DFT results

W₂ReSSe₅ (Cm) / LDA / density of states within about 0.2 eV of the Fermi level: 0.433 states/eV per atom
WRhNi₂ (I4/mmm), (100)-plane biaxial strain: -1% / HSE06 (remark: doubtful: the average over energy may be far from the value at the Fermi level itself, and can even change the other way) / density of states within about 0.2 eV of the Fermi level: 0.463 states/eV per atom
Ta₂WB₆ (R3̄m) / r2SCAN / density of states within about 0.2 eV of the Fermi level: 0.344 states/eV per atom
Ir₇Pt (Fmm2), uniaxial strain ε = +1.5% along [001] / LDA / density of states within about 0.2 eV of the Fermi level: 1.310 states/eV per atom